Calculated properties

crystal  system  functional  remark  effective coordination number around La  mean bond length at La sites [Å]  effective coordination number around Hf  mean bond length at Hf sites [Å]  effective coordination number around Al  mean bond length at Al sites [Å]
t-HfO2 (space group P42/nmc) co-doped with 3.12% La and 3.12% Al on cation sites plus 1.56% compensating V_O per O site  fully relaxed, single Hf30LaAlO63 SQS  r2SCAN+rVV10  the tetragonal cell is distorted, and is tetragonal only on average  8.9  2.515  6.7  2.134  4.5  1.860